DFT results

* single Al atom adsorbed on W(110) at a biaxial strain of −3%: r2SCAN+rVV10 closest W separation at the diffusion saddle point (lowest-barrier hop) 2.56 Å, zTS − z_top(clean) for the lowest-barrier hop 2.16 Å, net Bader charge at the saddle point of the lowest-energy hopping path 0.80 e, magnitude of the Hirshfeld atomic spin population N↑ − N↓ of the adatom at the easiest hop's saddle point 0.17 μ_B
* a single P adatom on bare tetragonal W2N(001), of the β-Mo2N type: rev-vdW-DF2 (remark: the surface is metastable, as it has a lower form) closest W separation at the diffusion saddle point (lowest-barrier hop) 2.20 Å, zTS − z_top(clean) for the lowest-barrier hop 2.21 Å, net Bader charge at the saddle point of the lowest-energy hopping path -0.46 e, magnitude of the Hirshfeld atomic spin population N↑ − N↓ of the adatom at the easiest hop's saddle point 0.00 μ_B